* PtAuAg<sub>2</sub> (P-6m2, no. 187): MS-PBEl mean density of states in a window of roughly ±0.2 eV centred on E<sub>F</sub> 0.338 states/eV per atom, ⟨v<sub>F</sub>⟩ 9.331 10⁵ m/s
* PtCu3 (I4/mmm): r2SCAN+SOC mean density of states in a window of roughly ±0.2 eV centred on E<sub>F</sub> 0.337 states/eV per atom, ⟨v<sub>F</sub>⟩ 6.926 10⁵ m/s
* LaAg<sub>2</sub>Al<sub>2</sub> (P4/nmm, no. 129), neutral Al vacancy (5-fold site), relative to the pure elements, supercell of 40 atoms: r2SCAN-L (remark: doubtful: it includes the strain energy of another functional's geometry) E<sub>form</sub> 1.33 eV
* Ba3LaAg4 (P4/mmm), neutral La interstitial, 32-atom cell: r²SCAN mean density of states in a window of roughly ±0.4 eV centred on E<sub>F</sub> 0.807 states/eV per atom
* Pd<sub>4</sub>Ag<sub>2</sub>Hg (Immm, no. 71): OFR2 mean density of states in a window of roughly ±0.4 eV centred on E<sub>F</sub> 0.740 states/eV per atom
* IrAl<sub>3</sub> (P6<sub>3</sub>/mmc, no. 194), substitutional As impurity at the Ir site, 5.56% As-doped: HSE06 mean density of states in a window of roughly ±0.4 eV centred on E<sub>F</sub> 0.190 states/eV per atom
* iridium oxide (P4<sub>2</sub>/mnm, no. 136), substitutional Ti impurity at the Ir site, 1-in-8 replacement: HSE06 substitution energy E<sub>sub</sub> -6.88 eV
* TaSn<sub>2</sub>S<sub>4</sub>Se<sub>2</sub> (Cm, no. 8): rVV10 mean density of states in a window of roughly ±0.2 eV centred on E<sub>F</sub> 0.239 states/eV per atom, Hill-averaged shear modulus G<sub>H</sub> 17.44 GPa, Hill-averaged Young's modulus 44.12 GPa, ν<sub>H</sub> 0.265
* CdIn<sub>2</sub>S<sub>2</sub>Se<sub>2</sub> (C2, no. 5), substitutional Al impurity at the In site (site 1 of 2), 1-in-10 replacement: r²SCAN calculated largest energy gap near the Fermi level 1.758 eV, calculated energy gap between occupied and unoccupied states 1.758 eV [measured: undoped CdIn2S2Se2 (phase not stated): band gap 1.95 eV (298 K)]
* NbRu<sub>2</sub>RhAl<sub>2</sub> (P4mm, no. 99): MACE-MPA-0 (machine-learned potential) (remark: without LO-TO splitting) highest-frequency Γ mode without LO–TO splitting 349 cm⁻¹
* Ag<sub>2</sub>GeTe<sub>3</sub> (Imm2, no. 44), (100) surface plane, slab thickness = 8.9 Å: r2SCAN+SOC (remark: doubtful: it includes the strain energy of another functional's geometry) specific surface energy 0.22 J m⁻²
* TaMo, slab model of the (001) surface, ~11 Å thick ({110} of the parent cubic lattice), outermost Ta replaced by Ti: HLE17 E<sub>vac</sub> − E<sub>F</sub> 4.67 eV